First-principles data

| formula | space group | system | functional | result | measured |
|---|---|---|---|---|---|
| lithium tetraselenophosphate (Li3PSe4) | Pmn2_1 | (010) in-plane biaxial strain of -2.4% | DFT-PBEsol | calculated direct band gap 1.809 eV | - |
| ordered Ga0.2Al0.8As | I-4m2 | +1% uniaxial deformation along [110] | DFT-HSE06 | calculated direct band gap 2.115 eV; hole eff. mass (directional harmonic avg.) 0.233 m0; energy relative to the unstrained structure 0.525 meV/atom; uniaxial tensile stress (negative in compression) 0.846 GPa | - |
| Sn4HfS4Se6 | P3m1 | (0001) in-plane biaxial strain of +1% | rev-vdW-DF2 | calculated direct band gap 0.851 eV | - |
| RbKNaBi | P63mc | - | DFT-r2SCAN | calculated direct band gap 0.330 eV | - |
| AlCdAgTe3 | Cm | - | AM05 | calculated direct band gap 0.450 eV | - |
| caesium hexafluorobromate (CsBrF6) | R-3m | [0001] axis strained by +3%, remaining dimensions unchanged | DFT-HSE06 | calculated direct band gap 5.319 eV; energy relative to the unstrained structure 0.015 meV/atom; uniaxial tensile stress (negative in compression) 0.418 GPa | - |
| krypton (Kr) | Fm-3m | at 8 GPa | HISS | calculated direct band gap 9.900 eV; hole eff. mass (directional harmonic avg.) 0.914 m0 | Kr (solid, Fm-3m) at ambient pressure: band gap = 11.6 eV (single crystal) |
| CoPbKH6 | Cm | - | optB86b-vdW | calculated direct band gap 1.582 eV | - |